Within r²SCAN + SOC, free carriers (electrons) in C$_{12}$H$_{8}$O$_{14}$Sr$_{2}$ [P-1, no. 2] (remark: The electrons are so heavy that they may hop rather than move in bands, which the calculation assumes) is found to have a thermopower at 300 K for a doping level of 1e+18 cm⁻³ of -717 μV K⁻¹, a thermopower at 300 K for a doping level of 1e+19 cm⁻³ of -518 μV K⁻¹, a thermopower at 300 K for a doping level of 1e+20 cm⁻³ of -319 μV K⁻¹ and a thermopower at 300 K for a doping level of 1e+21 cm⁻³ of -111 μV K⁻¹.

Within r²SCAN + SOC, free carriers (electrons) in Ag1 La1 Pb1 [P6$_{3}$mc, no. 186] (remark: The undoped crystal's own electrons and holes change the coefficient by 10 μV/K or more up to 10²¹ per cm³ at 300 K, up to 10²¹ at 600 K and up to 10²¹ at 900 K, and the second set's often at heavier doping and lower temperature too. Those values hang on the overlap, and on giving electrons and holes the same relaxation time. r2SCAN can close a real gap) is found to have a thermopower at 300 K for a doping level of 1e+18 cm⁻³ of -40 μV K⁻¹, a thermopower at 300 K for a doping level of 1e+19 cm⁻³ of -41 μV K⁻¹, a thermopower at 300 K for a doping level of 1e+20 cm⁻³ of -50 μV K⁻¹ and a thermopower at 300 K for a doping level of 1e+21 cm⁻³ of -42 μV K⁻¹.

Free carriers (electrons) in α-TeO$_{2}$ was studied in HSE06 + SOC, where its thermopower at 300 K for a doping level of 1e+18 cm⁻³ equals -650 μV K⁻¹, its thermopower at 300 K for a doping level of 1e+19 cm⁻³ equals -452 μV K⁻¹, its thermopower at 300 K for a doping level of 1e+20 cm⁻³ equals -257 μV K⁻¹ and its thermopower at 300 K for a doping level of 1e+21 cm⁻³ equals -92 μV K⁻¹.

Within HSE06 + SOC, electrons in LaTiNbO6 [C2] is found to have a thermopower at 300 K for a doping level of 1e+18 cm⁻³ of -710 μV K⁻¹, a thermopower at 300 K for a doping level of 1e+19 cm⁻³ of -512 μV K⁻¹, a thermopower at 300 K for a doping level of 1e+20 cm⁻³ of -315 μV K⁻¹ and a thermopower at 300 K for a doping level of 1e+21 cm⁻³ of -133 μV K⁻¹.

Free carriers (electrons) in Ba4 F14 Zn3 [P-62m, no. 189] was studied in r²SCAN + SOC, where its thermopower at 300 K for a doping level of 1e+18 cm⁻³ equals -425 μV K⁻¹, its thermopower at 300 K for a doping level of 1e+19 cm⁻³ equals -233 μV K⁻¹ and its thermopower at 300 K for a doping level of 1e+20 cm⁻³ equals -80 μV K⁻¹.

Within r²SCAN + SOC, free carriers (electrons) in P12 Ru4 Th1 [Im-3, no. 204] (remark: The undoped crystal's own electrons and holes change the coefficient by 10 μV/K or more up to 10¹⁹ per cm³ at 300 K, up to 10²⁰ at 600 K and up to 10²⁰ at 900 K, and the second set's often at heavier doping and lower temperature too. Those values, of which some even have their sign reversed, hang on the gap, and on giving electrons and holes the same relaxation time. r2SCAN usually makes a gap too narrow. HSE06 gives these bands a gap of 0.37 eV) is found to have a thermopower at 300 K for a doping level of 1e+18 cm⁻³ of -142 μV K⁻¹, a thermopower at 300 K for a doping level of 1e+19 cm⁻³ of -491 μV K⁻¹, a thermopower at 300 K for a doping level of 1e+20 cm⁻³ of -316 μV K⁻¹ and a thermopower at 300 K for a doping level of 1e+21 cm⁻³ of -135 μV K⁻¹.

Within r²SCAN + SOC, free carriers (electrons) in Mg2 P2 Se6 [R-3, no. 148] is found to have a thermopower at 300 K for a doping level of 1e+18 cm⁻³ of -594 μV K⁻¹, a thermopower at 300 K for a doping level of 1e+19 cm⁻³ of -396 μV K⁻¹, a thermopower at 300 K for a doping level of 1e+20 cm⁻³ of -199 μV K⁻¹ and a thermopower at 300 K for a doping level of 1e+21 cm⁻³ of -58 μV K⁻¹.

Within r²SCAN + SOC, holes in LiC5H3O2N4·2H2O [P1] (remark: The holes are so heavy that they may hop rather than move in bands, which the calculation assumes) is found to have a thermopower at 300 K for a doping level of 1e+18 cm⁻³ of 733 μV K⁻¹, a thermopower at 300 K for a doping level of 1e+19 cm⁻³ of 535 μV K⁻¹, a thermopower at 300 K for a doping level of 1e+20 cm⁻³ of 338 μV K⁻¹ and a thermopower at 300 K for a doping level of 1e+21 cm⁻³ of 150 μV K⁻¹.

Within r²SCAN + SOC, electrons in AlVO4 [P63mc] is found to have a thermopower at 300 K for a doping level of 1e+18 cm⁻³ of -728 μV K⁻¹, a thermopower at 300 K for a doping level of 1e+19 cm⁻³ of -530 μV K⁻¹, a thermopower at 300 K for a doping level of 1e+20 cm⁻³ of -333 μV K⁻¹ and a thermopower at 300 K for a doping level of 1e+21 cm⁻³ of -145 μV K⁻¹.

Within HSE06 + SOC, p-type conduction in ordered ZnSnSb$_{0.5}$As$_{1.5}$ [C2, no. 5] is found to have a thermopower at 300 K for a doping level of 1e+18 cm⁻³ of 344 μV K⁻¹, a thermopower at 300 K for a doping level of 1e+19 cm⁻³ of 176 μV K⁻¹, a thermopower at 300 K for a doping level of 1e+20 cm⁻³ of 78 μV K⁻¹ and a thermopower at 300 K for a doping level of 1e+21 cm⁻³ of 32 μV K⁻¹.

Holes in CaMg2(SO4)3 [P63/m] was studied in r²SCAN + SOC (remark: The holes are so heavy that they may hop rather than move in bands, which the calculation assumes), where its thermopower at 300 K for a doping level of 1e+18 cm⁻³ equals 811 μV K⁻¹, its thermopower at 300 K for a doping level of 1e+19 cm⁻³ equals 613 μV K⁻¹, its thermopower at 300 K for a doping level of 1e+20 cm⁻³ equals 414 μV K⁻¹ and its thermopower at 300 K for a doping level of 1e+21 cm⁻³ equals 216 μV K⁻¹.

P-type conduction in Ba1 Te2 [Pnma, no. 62] was studied in HSE06 + SOC, where its thermopower at 300 K for a doping level of 1e+18 cm⁻³ equals 556 μV K⁻¹, its thermopower at 300 K for a doping level of 1e+19 cm⁻³ equals 359 μV K⁻¹, its thermopower at 300 K for a doping level of 1e+20 cm⁻³ equals 176 μV K⁻¹ and its thermopower at 300 K for a doping level of 1e+21 cm⁻³ equals 40 μV K⁻¹.

P-type conduction in Cd2 Hg1 O3 [R-3m, no. 166] was studied in r²SCAN + SOC (remark: The undoped crystal's own electrons and holes change the coefficient by 10 μV/K or more up to 10¹⁹ per cm³ at 600 K and up to 10²⁰ at 900 K, and the second set's often at heavier doping and lower temperature too. Those values, of which some even have their sign reversed, hang on the gap, and on giving electrons and holes the same relaxation time. r2SCAN usually makes a gap too narrow. HSE06 gives these bands a gap of 1.35 eV), where its thermopower at 300 K for a doping level of 1e+18 cm⁻³ equals 723 μV K⁻¹, its thermopower at 300 K for a doping level of 1e+19 cm⁻³ equals 525 μV K⁻¹, its thermopower at 300 K for a doping level of 1e+20 cm⁻³ equals 329 μV K⁻¹ and its thermopower at 300 K for a doping level of 1e+21 cm⁻³ equals 146 μV K⁻¹.

Within HSE06 + SOC, p-type conduction in high-temperature Ru$_{2}$Ge$_{3}$ is found to have a thermopower at 300 K for a doping level of 1e+18 cm⁻³ of 333 μV K⁻¹, a thermopower at 300 K for a doping level of 1e+19 cm⁻³ of 152 μV K⁻¹ and a thermopower at 300 K for a doping level of 1e+20 cm⁻³ of 42 μV K⁻¹.

Free carriers (electrons) in Ruddlesden-Popper Sr$_{2}$SnO$_{4}$ [I4/mmm, no. 139] was studied in HSE06 + SOC, where its thermopower at 300 K for a doping level of 1e+18 cm⁻³ equals -360 μV K⁻¹, its thermopower at 300 K for a doping level of 1e+19 cm⁻³ equals -174 μV K⁻¹ and its thermopower at 300 K for a doping level of 1e+20 cm⁻³ equals -50 μV K⁻¹.

Free carriers (electrons) in B3 Be3 F4 Na1 O9 Sr3 [R3m, no. 160] was studied in HSE06 + SOC, where its thermopower at 300 K for a doping level of 1e+18 cm⁻³ equals -411 μV K⁻¹, its thermopower at 300 K for a doping level of 1e+19 cm⁻³ equals -220 μV K⁻¹ and its thermopower at 300 K for a doping level of 1e+20 cm⁻³ equals -72 μV K⁻¹.

Free carriers (electrons) in Li1 O4 P1 Zn1 [Pna2$_{1}$, no. 33] was studied in HSE06 + SOC, where its thermopower at 300 K for a doping level of 1e+18 cm⁻³ equals -412 μV K⁻¹, its thermopower at 300 K for a doping level of 1e+19 cm⁻³ equals -220 μV K⁻¹ and its thermopower at 300 K for a doping level of 1e+20 cm⁻³ equals -72 μV K⁻¹.

Free carriers (electrons) in Hg1 O2 Sr1 [R-3m, no. 166] was studied in r²SCAN + SOC, where its thermopower at 300 K for a doping level of 1e+18 cm⁻³ equals -445 μV K⁻¹, its thermopower at 300 K for a doping level of 1e+19 cm⁻³ equals -252 μV K⁻¹, its thermopower at 300 K for a doping level of 1e+20 cm⁻³ equals -100 μV K⁻¹ and its thermopower at 300 K for a doping level of 1e+21 cm⁻³ equals -70 μV K⁻¹.

P-type conduction in C$_{7}$H$_{9}$N$_{2}$NaO$_{6}$ [P-1, no. 2] was studied in HSE06 + SOC, where its thermopower at 300 K for a doping level of 1e+18 cm⁻³ equals 701 μV K⁻¹, its thermopower at 300 K for a doping level of 1e+19 cm⁻³ equals 503 μV K⁻¹, its thermopower at 300 K for a doping level of 1e+20 cm⁻³ equals 303 μV K⁻¹ and its thermopower at 300 K for a doping level of 1e+21 cm⁻³ equals 93 μV K⁻¹.

Free carriers (electrons) in F8 Sb1 Y1 [P2$_{1}$/m, no. 11] was studied in HSE06 + SOC, where its thermopower at 300 K for a doping level of 1e+18 cm⁻³ equals -477 μV K⁻¹, its thermopower at 300 K for a doping level of 1e+19 cm⁻³ equals -282 μV K⁻¹, its thermopower at 300 K for a doping level of 1e+20 cm⁻³ equals -112 μV K⁻¹ and its thermopower at 300 K for a doping level of 1e+21 cm⁻³ equals -29 μV K⁻¹.

Electrons in Mg3Ga2Se6 [R3] was studied in r²SCAN + SOC, where its thermopower at 300 K for a doping level of 1e+18 cm⁻³ equals -323 μV K⁻¹, its thermopower at 300 K for a doping level of 1e+19 cm⁻³ equals -144 μV K⁻¹ and its thermopower at 300 K for a doping level of 1e+20 cm⁻³ equals -41 μV K⁻¹.

P-type conduction in In2 S2 Se1 [P-3m1, no. 164] was studied in r²SCAN + SOC (remark: The undoped crystal's own electrons and holes change the coefficient by 10 μV/K or more up to 10¹⁸ per cm³ at 600 K and up to 10²⁰ at 900 K, and the second set's often at heavier doping and lower temperature too. Those values, of which some even have their sign reversed, hang on the gap, and on giving electrons and holes the same relaxation time. r2SCAN usually makes a gap too narrow. HSE06 gives these bands a gap of 1.02 eV), where its thermopower at 300 K for a doping level of 1e+18 cm⁻³ equals 683 μV K⁻¹, its thermopower at 300 K for a doping level of 1e+19 cm⁻³ equals 485 μV K⁻¹, its thermopower at 300 K for a doping level of 1e+20 cm⁻³ equals 288 μV K⁻¹ and its thermopower at 300 K for a doping level of 1e+21 cm⁻³ equals 108 μV K⁻¹.

Free carriers (electrons) in Ca2 Sr1 Te3 [P-3m1, no. 164] was studied in r²SCAN + SOC, where its thermopower at 300 K for a doping level of 1e+18 cm⁻³ equals -485 μV K⁻¹, its thermopower at 300 K for a doping level of 1e+19 cm⁻³ equals -290 μV K⁻¹, its thermopower at 300 K for a doping level of 1e+20 cm⁻³ equals -117 μV K⁻¹ and its thermopower at 300 K for a doping level of 1e+21 cm⁻³ equals -30 μV K⁻¹.

P-type conduction in ordered MgTe$_{0.75}$Se$_{0.25}$ [P-4m2, no. 115] was studied in r²SCAN + SOC, where its thermopower at 300 K for a doping level of 1e+18 cm⁻³ equals 502 μV K⁻¹, its thermopower at 300 K for a doping level of 1e+19 cm⁻³ equals 312 μV K⁻¹, its thermopower at 300 K for a doping level of 1e+20 cm⁻³ equals 162 μV K⁻¹ and its thermopower at 300 K for a doping level of 1e+21 cm⁻³ equals 63 μV K⁻¹.

Within r²SCAN + SOC, free carriers (electrons) in Ge1 Mg1 Sr1 [Pnma, no. 62] (remark: The undoped crystal's own electrons and holes change the coefficient by 10 μV/K or more up to 10¹⁹ per cm³ at 600 K and up to 10²⁰ at 900 K, and the second set's often at heavier doping and lower temperature too. Those values hang on the gap, and on giving electrons and holes the same relaxation time. r2SCAN usually makes a gap too narrow. HSE06 gives these bands a gap of 0.35 eV) is found to have a thermopower at 300 K for a doping level of 1e+18 cm⁻³ of -407 μV K⁻¹, a thermopower at 300 K for a doping level of 1e+19 cm⁻³ of -221 μV K⁻¹, a thermopower at 300 K for a doping level of 1e+20 cm⁻³ of -118 μV K⁻¹ and a thermopower at 300 K for a doping level of 1e+21 cm⁻³ of -64 μV K⁻¹.

Within HSE06 + SOC, free carriers (electrons) in As1 Hg1 P1 [P3m1, no. 156] is found to have a thermopower at 300 K for a doping level of 1e+18 cm⁻³ of -410 μV K⁻¹, a thermopower at 300 K for a doping level of 1e+19 cm⁻³ of -219 μV K⁻¹, a thermopower at 300 K for a doping level of 1e+20 cm⁻³ of -72 μV K⁻¹ and a thermopower at 300 K for a doping level of 1e+21 cm⁻³ of -31 μV K⁻¹.

P-type conduction in S8 Sn3 Te1 [R-3m, no. 166] was studied in HSE06 + SOC, where its thermopower at 300 K for a doping level of 1e+18 cm⁻³ equals 637 μV K⁻¹, its thermopower at 300 K for a doping level of 1e+19 cm⁻³ equals 438 μV K⁻¹, its thermopower at 300 K for a doping level of 1e+20 cm⁻³ equals 242 μV K⁻¹ and its thermopower at 300 K for a doping level of 1e+21 cm⁻³ equals 64 μV K⁻¹.

Electrons in Ca(AsF6)2 [P-4m2] was studied in r²SCAN + SOC, where its thermopower at 300 K for a doping level of 1e+18 cm⁻³ equals -471 μV K⁻¹, its thermopower at 300 K for a doping level of 1e+19 cm⁻³ equals -276 μV K⁻¹, its thermopower at 300 K for a doping level of 1e+20 cm⁻³ equals -108 μV K⁻¹ and its thermopower at 300 K for a doping level of 1e+21 cm⁻³ equals -25 μV K⁻¹.

Holes in gamma-SnF2 [P41212] was studied in r²SCAN + SOC, where its thermopower at 300 K for a doping level of 1e+18 cm⁻³ equals 545 μV K⁻¹, its thermopower at 300 K for a doping level of 1e+19 cm⁻³ equals 348 μV K⁻¹, its thermopower at 300 K for a doping level of 1e+20 cm⁻³ equals 164 μV K⁻¹ and its thermopower at 300 K for a doping level of 1e+21 cm⁻³ equals 50 μV K⁻¹.

Within HSE06 + SOC, free carriers (electrons) in Mo1 O7 Te1 Zn2 [P2$_{1}$, no. 4] is found to have a thermopower at 300 K for a doping level of 1e+18 cm⁻³ of -615 μV K⁻¹, a thermopower at 300 K for a doping level of 1e+19 cm⁻³ of -418 μV K⁻¹, a thermopower at 300 K for a doping level of 1e+20 cm⁻³ of -235 μV K⁻¹ and a thermopower at 300 K for a doping level of 1e+21 cm⁻³ of -104 μV K⁻¹.

Electrons in HfS3 [P21/m] was studied in HSE06 + SOC, where its thermopower at 300 K for a doping level of 1e+18 cm⁻³ equals -524 μV K⁻¹, its thermopower at 300 K for a doping level of 1e+19 cm⁻³ equals -326 μV K⁻¹, its thermopower at 300 K for a doping level of 1e+20 cm⁻³ equals -134 μV K⁻¹ and its thermopower at 300 K for a doping level of 1e+21 cm⁻³ equals -32 μV K⁻¹.

P-type conduction in Dy1 Li1 O2 [Pnma, no. 62] was studied in HSE06, where its thermopower at 300 K for a doping level of 1e+18 cm⁻³ equals 781 μV K⁻¹, its thermopower at 300 K for a doping level of 1e+19 cm⁻³ equals 582 μV K⁻¹, its thermopower at 300 K for a doping level of 1e+20 cm⁻³ equals 386 μV K⁻¹ and its thermopower at 300 K for a doping level of 1e+21 cm⁻³ equals 199 μV K⁻¹.